DFT results

When adsorbed Si2Cl6 on Si-terminated NiSi2(111) carrying 7.8 pre-adsorbed Cl per nm² (1.15 nm² of surface per periodic cell) is calculated with rev-vdW-DF2, the Cl-Si bond length within the adsorbate is 2.05 Å and the Si-Si bond length within the adsorbate is 2.37 Å. We ran rev-vdW-DF2 on Si2Cl6 adsorbed on Si-terminated tetragonal MoSi2(112) precovered with 3.2 N(CH3)2 per nm² (1.24 nm² cell) and found that its Cl-Si bond length within the adsorbate is 2.05 Å and its Si-Si bond length within the adsorbate is 2.34 Å. We ran rev-vdW-DF2 on Si2Cl6 on Si-terminated NbSi2(10-12) with 6.5 preadsorbed CH3 per nm² (1.53 nm² of surface per periodic cell) (remark: the surface itself rearranges; may include a further rebuilding of the surface) and found that its Cl-Si bond length within the adsorbate is 2.05 Å and its Si-Si bond length within the adsorbate is 2.36 Å.